Ir(111) surface with a 1/4 ML (2×2) oxygen overlayer in fcc hollow sites, W atom (bonded to O and 4 Cl, and to O of the surface) of intact adsorbed WOCl4, adsorbed at a surface density of 0.98 × 10¹⁴ per cm²
functional: PBEsol ΔSCF on r2SCAN+rVV10 geometries
remark: not checked against measurements; partly dissociated, with a bond stretched by over 18%; at best metastable, as a reacted form is lower; a bond of the surface opens; less sure for a transition metal in a compound
W 4f7/2 CLS after adding the surface's pre-adsorption work function (ref. W bonded to O and 4 Cl in WOCl4 gas): -3.40 eV